Formula  System  Method  Remark  Overall reaction energy per atom removed [eV]
β-phase ZrF4(100)  reaction Zr* + 4 F* + 4 C2H6(g) → Zr vacancy + Zr(C2H5)4(g) + 4 HF(g) at a top Zr atom (originally bonded to 6 F), 1.54 nm² supercell  r2SCAN+rVV10  this method missed its lab check on which materials etch  13.74
fluorinated α-Al2O3(0001), with 15.3 F per nm²  reaction Al* + 3 F* + 3 SiI4(g) → Al vacancy + AlI3(g) + 3 SiFI3(g) at a top Al atom (originally bonded to 3 O and 3 F), 1.37 nm² cell  ωB97M-V//r2SCAN+rVV10  r2SCAN+rVV10 missed its lab check on which materials etch  3.91
surface site with coordination number 5 on α-AlF3(01-12)  reaction Al* + 3 F* + 2 Sn(acac)2(g) → Al vacancy + AlF(acac)2(g) + 2 SnF(acac)(g) at a top Al atom (originally bonded to 5 F), 1.92 nm² supercell  r2SCAN+rVV10  this method missed its lab check on which materials etch  4.13